At the BEEF-vdW level, CoIr3Ge2 [P-6m2] shows a V/N of 14.1 Å^3/atom.